Computed values

Ta2C [P-3m1], Os on C's site, rich limits set by the pure elements or spontaneous vacancies, ignoring other compounds | r²SCAN (remark: not checked against measurements) | Os impurity formation energy in the Ta-rich limit, referenced to bulk Os: 5.63 eV | Os impurity formation energy in the C-rich limit, referenced to bulk Os: 7.82 eV
CoSi<sub>2</sub> (cobalt disilicide) [Fm-3m, cubic], Sb<sub>Si</sub>, element-rich limits at μ<sub>i</sub> = μ<sub>i</sub>(pure element) or where a vacancy formation energy reaches zero, other compounds neglected | RPBE on r2SCAN geometries (remark: not checked against measurements) | Sb impurity formation energy in the Co-rich limit, referenced to bulk Sb: 1.05 eV | Sb impurity formation energy in the Si-rich limit, referenced to bulk Sb: 1.67 eV